{"compound": "C10H8CoN8O2", "space_group": "P-1", "system": "(100)-oriented surface, N termination above N and 2 C, from the bulk band edges", "method": "HSE06", "electron affinity χ [eV]": 4.44}
{"compound": "K2NiZr2F12·6H2O", "space_group": "P2_1/c", "system": "(001)-oriented surface, H termination above 2 F, from the bulk band edges", "method": "r2SCAN+U", "electron affinity χ [eV]": 2.55}